Computed values

a-InZnO (In:Zn = 1:5), Zn atom (neighbours O at 1.95, 1.96, 2.05, 2.12 and 2.45 Å; nearest metal Zn at 2.87 Å; 5.66 Å from the defect) at an O vacancy holding one H (charge 0; as H on metal; the missing O was bonded to 3 In; nearest metals In at 2.1 Å, In at 2.2 Å, In at 2.8 Å, In at 3.5 Å and Zn at 3.6 Å) / HSE06 on r2SCAN geometries (remark: not checked against measurements; a learned potential made the glass; it may ionize in a larger cell; the isotropic part lacks core polarization; this form is never the stable one in HSE06) / contact hyperfine coupling to the Zn-67 nucleus 7.5 MHz / principal ⁶⁷Zn HFCC (smallest in magnitude) 6.8 MHz / ⁶⁷Zn hyperfine principal value (intermediate in magnitude) 7.0 MHz / ⁶⁷Zn hyperfine principal value (largest in magnitude) 8.6 MHz
abstraction reaction GeCl$_{2}$ + SiCl$_{3}$ → GeCl + SiCl$_{4}$ in the gas phase / transition-state theory with Eckart tunneling on ωB97M-V//ωB97X-D3(BJ) (remark: overstated, as the saddle lies below the reactants) / decadic logarithm of the fraction of reactive collisions in the infinite-pressure limit at 100 °C -1.9 / decadic logarithm of the fraction of reactive collisions in the infinite-pressure limit at 200 °C -2.7 / decadic logarithm of the fraction of reactive collisions in the infinite-pressure limit at 300 °C -3.2 / decadic logarithm of the fraction of reactive collisions in the infinite-pressure limit at 400 °C -3.6